compound & system & functional & remark & result \\
\hline
C on S's site beside a vacancy of S across the layer in free-standing monolayer 2H-MoS2 & - & r2SCAN+rVV10 & a lower bound, as the guest's own compounds aren't counted; not checked against measurements & ΔH_f of the neutral defect, Mo-rich, C referenced to graphite 2.78 eV; ΔH_f of the neutral defect, S-rich, C referenced to graphite 5.56 eV \\
amorphous In-Ga-Zn oxide (In:Ga:Zn = 3:1:2) & O atom (bonded to 1 In and 2 Ga; 2.87 Å from the defect) at an O vacancy holding two H (charge 0; as two H on metals; the missing O was bonded to 2 In, 1 Ga and 1 Zn; nearest metals In at 2.1 Å, In at 2.1 Å, Ga at 2.3 Å, Zn at 2.8 Å and Ga at 3.3 Å) & r2SCAN & such values missed their lab check; a learned potential made the glass; includes a lasting rearrangement of the glass & ¹⁷O QCC (C_Q) 4.59 MHz; quadrupolar asymmetry parameter η_Q 0.46 \\
amorphous InGaZnO4 quenched at 270 K/ps & O atom (bonded to 2 In and 1 Ga; 1.74 Å from the defect) at interstitial H (charge -1; as a hydroxyl; nearest metals In at 2.5 Å, In at 2.5 Å, In at 2.8 Å, Zn at 2.8 Å and In at 3.0 Å) & r2SCAN & such values missed their lab check; a learned potential made the glass; metals trap two of the electrons, and in HSE06 such forms are almost never as stable as charge +1 & ¹⁷O QCC (C_Q) -2.68 MHz; quadrupolar asymmetry parameter η_Q 0.86 \\
bare Ru(0001) & reaction C4H9S* + H2O → BuSH + OH* at a full inhibitor layer of butanethiol (bound by BuSH → C4H9S* + ½ H2; 5.7 per nm²), 1.57 nm² cell & RPBE//r2SCAN+rVV10 & r2SCAN+rVV10 missed its lab check on layers' densities and losses & reaction energy before product desorption, relative to the separated reactants 1.74 eV; E(separated products) − E(separated reactants) 0.39 eV; reaction energy between isolated reactants and isolated products, surface annealed 0.05 eV; by-product desorption energy -1.34 eV \\
single Cu adatom on monolayer MoTe2 & no reaction with the surface & r2SCAN+rVV10 & this method missed its lab check & adsorption energy relative to the isolated gas-phase atom (positive = exothermic) 1.75 eV \\
the aqueous cleavage of the Si-O bond of Si(OH)3-OAl(OH)3⁻ (a cluster model of a silicate of Al) by F⁻ & 3 further explicit waters, etchant at 1 mol/L, associative path & LC-ωPBE-D3(BJ)/SMD//B3LYP-D4 & this method missed its lab check; continuum solvation is poor at so high a charge; includes the metal's uptake of water; the metal may hold too few waters; forms with a further bridge, which can be much lower, were left out & G(reactant complex) − G(separated reactants) at 25 °C 23.5 kJ/mol; G(TS1) − G(separated reactants) for Si–F formation at 25 °C 72.0 kJ/mol; G(adduct intermediate) − G(separated reactants) at 25 °C 68.3 kJ/mol; Gibbs free energy of TS2 (Si–O bond cleavage with 2 H transfers) relative to the separated reactants at 25 °C 108.9 kJ/mol; Gibbs energy ΔG of the post-reactive complex relative to the reactants at infinite separation (25 °C) 67.5 kJ/mol \\
reaction Ru(chd)* → Ru* + chd* on Al-terminated RuAl(100) & chd: 1,3-cyclohexadiene & r2SCAN+rVV10//rev-vdW-DF2 & the same calculation in rev-vdW-DF2 missed its lab check; only an estimate, as no saddle converged & forward barrier E_a,fwd, referenced to the adsorbed reactant 1.98 eV \\
single Cr atom on freestanding GaSe monolayer with one Se vacancy in the top Se layer & - & rev-vdW-DF2 on r2SCAN+rVV10 geometries & the same calculation in r2SCAN+rVV10 missed its lab check & depth of the deepest binding site below the free-atom energy (positive if bound) 3.55 eV; ΔE at the most stable site, relative to an adatom on the defect-free sheet -2.40 eV \\
unpassivated germanium (100) in the p(2×2) tilted-dimer structure & O atom (bonded to 3 Ge of the surface) of reacted O2 (split into 2 × O (on Ge)), coverage = 0.78/nm2 & PBEsol ΔSCF on r2SCAN+rVV10 geometries & not checked against measurements; other products may be lower & ΔBE(O 1s) vs. gas-phase H2O (reference O bonded to 2 H) -4.31 eV \\
Si0.5Ge0.5(100), with OH on each dimer's Si and H on its Ge, on alternate sides of the row & reaction OH* + BuSH → SBu* + H2O (BuSH = butanethiol), cell footprint 1.22 nm², gas pressure set to 10 Pa & transition-state theory on r2SCAN+rVV10 & this method missed its lab check on sticking probabilities; one random arrangement of the alloy; with estimated vibrations & activation energy for reaction out of the adsorbed state from the Arrhenius equation at 250 °C 1.34 eV; log10(A / s⁻¹) for the reaction from the adsorbed state at 250 °C 11.6; log10 of the first-order rate constant for reaction of the adsorbed species, in s⁻¹, at 250 °C -1.4; lg(k_rev/s⁻¹), T = 250 °C 1.2; log10 of the fraction of impinging molecules that react at 250 °C -13.1 \\
a-ZrO2 between two TiN(001) contacts & O atom (bonded to 3 Zr at 2.06 to 2.11 Å; 4.2 Å into the amorphous ZrO2 from the electrode's outer plane) in a stack & r2SCAN ΔSCF & atoms' shifts narrowly missed their lab check; one small model of the interface; the stack has a lower, rebuilt form; the shift's zero is unsure by a few tenths of an eV & O 1s binding energy shift relative to the average in amorphous ZrO2 at 3 to 5.5 Å from the metal 0.33 eV \\
amorphous Si3N4 with 4.3 NH2 and 4.3 NH per nm², carrying the product of Ru(dmbd)(CO)3 → Ru(dmbd)(CO)2* + CO & reaction Ru(dmbd)(CO)2* + H2 → RuH(CO)2(dmbd·H)*, A = 1.16 nm² per cell & r2SCAN+rVV10 & its edge-sharing tetrahedra may be unusually reactive; one patch of a glass that a learned potential made; the slab has a lower form & interatomic distance across the newly formed H–C bond in the relaxed product 1.13 Å; interatomic distance across the newly formed Ru–H bond in the relaxed product 1.59 Å \\
e + BOF → O + BF+ + 2e (dissociative ionization, gas phase) & - & ωB97M-V//ωB97X-D3(BJ) & not checked against measurements & thermochemical threshold at 0 K 18.44 eV \\
amorphous SiCN:H with a hydrogen content of 39 at.% (simulation cell Si36N22C28H54) & reaction Si-N + CH3OH → Si-OCH3 + H-N of one molecule with one Si-N bond, 3 typical bonds, averaged & r2SCAN+rVV10 & barely checked against measurements; the glass is a bond-switching model; probably about 0.2 eV too low, to judge by coupled cluster on molecules; at some sites the attacked bond doesn't fully break & transition-state energy relative to the gas-phase molecule and pristine glass 1.84 eV; activation energy relative to the molecule's lowest-energy state next to the bond 2.40 eV \\
gas-phase ion-pair formation e⁻ + RuMeF2 → RuMeF⁺ + F⁻ + e⁻ & - & r2SCAN-D4//ωB97X-D3(BJ) & not checked against measurements & thermochemical threshold at 0 K 9.91 eV \\
electron-capture-induced dissociation of vapor-phase Ta(OH) into OH and Ta⁻ & - & r2SCAN-D4//ωB97X-D3(BJ) & not checked against measurements; an atom's spin-orbit lowering may be too small & thermochemical threshold at 0 K 4.54 eV \\